Calculated properties

HISS predicts that an O vacancy near the interface of Al2O3 on Ga-terminated GaAs(001) (0.1 Å into the amorphous Al2O3 from interface 2, the lower cation-terminated (001) face of GaAs against Al2O3, at a site bonded to 1 Al + 2 Ga) (remark: one site in one model; a metastable level in HSE06; a lower structure may be missing; the same calculation in HSE06 missed its lab check) has a transition level above valence band of GaAs (+2/+1) of 0.71 eV. DFT (r2SCAN) gives interstitial H near the interface of pseudomorphic In0.5Ga0.5P on GaAs(001) (5.3 Å into the In0.5Ga0.5P from interface 1, bonded to 1 P at charge +1, bonded to 1 Ga at charge -1) (remark: one site in one model; one charge is only metastable; its depth differs with its charge; the same calculation in HSE06 missed its lab check) a transition level above valence band of GaAs (+1/0) of 0.93 eV. HISS gives a Ga-site vacancy close to the HfO2/GaAs(110) interface (3.3 Å deep in GaAs at the lower interface 2, GaAs(110)/HfO2, 4 As neighbours) (remark: one site in one model; one charge is only metastable; the defect moves or rebonds away from this site; includes a wider rearrangement of the stack; not converged with the cell's size; the same calculation in HSE06 missed its lab check) a transition level above valence band of GaAs (+2/+1) of -0.01 eV.